DFT results

r2SCAN run on C dangling bond (backed by three Si, a C adatom over a second-layer C) with added H near the interface of SiO2 on the polar faces of 4H-SiC, a-SiO2, 0.4 Å from interface 1 with the Si-terminated (0001) face of 4H-SiC (remark: one site in one model; one charge is only metastable; a lower structure may be missing; the same calculation in HSE06 missed its lab check) finished: transition level above valence band of 4H-SiC (+1/0) = -0.37 eV
HISS run on an O vacancy near the interface of Al2O3 on 4H-SiC(0001), 4.8 Å into the amorphous Al2O3 from interface 1, the Si face, (0001), of 4H-SiC against Al2O3, at a site bonded to 4 Al (remark: one site in one model; a lower structure may be missing; the same calculation in HSE06 missed its lab check) finished: transition level above valence band of 4H-SiC (+2/0) = 2.02 eV